compound  system  theory  remark  result
a-InGaZnO₄ model prepared by cooling at 3 K/ps  O atom (bonded to 2 In and 1 Ga; 3.09 Å from the defect) at an O vacancy holding one H (charge +1; as H on metal; the missing O was bonded to 3 Ga; nearest metals Ga at 1.6 Å, Ga at 2.1 Å, Ga at 2.7 Å, Ga at 2.8 Å and In at 3.3 Å)  LAK on r2SCAN geometries  such values missed their lab check; a learned potential made the glass; includes a lasting rearrangement of the glass  ¹⁷O quadrupole coupling C_Q (eQV_zz/h) -5.35 MHz
amorphous SiO₂ with 4.1 OH/nm²  reaction [CH3O3S]* + MoO2Cl2 → Cl* + [CH3O3S]MoO2Cl at a full inhibitor layer of methanesulfonic acid (bound by MeSO3H + OH* → CH3SO3* + H2O; 3.4 per nm²), 1.45 nm² supercell  optB88-vdW//r2SCAN+rVV10  not checked against measurements; an unconfirmed saddle; one patch of a glass that a learned potential made; the slab has a lower form  apparent barrier (transition state vs. separated reactants) 0.85 eV; activation energy from the adsorbed state 1.55 eV